Simulation summary

Q: What does PBEsol give for AlBiSb2 in P-4m2, No. 115?
A: The lowest zone-centre optic mode frequency (negative when imaginary) is 33.26 1/cm.

Q: What does PBE+D3(BJ) give for 1T-platinum diselenide (biaxially strained by +1.2% in the (0001) plane)?
A: The lowest zone-centre optic mode frequency (negative when imaginary) is 155.5 1/cm.

Task: estimate the revPBE result for AuCu2 in P-3m1, No. 164 (-3% uniaxial deformation along [0001], cell otherwise fixed).
Answer: lowest zone-centre optic mode frequency (negative when imaginary) 73.67 1/cm

Q: What does LDA give for ZrSe2 in P-3m1?
A: The lowest zone-centre optic mode frequency (negative when imaginary) is 121.5 1/cm.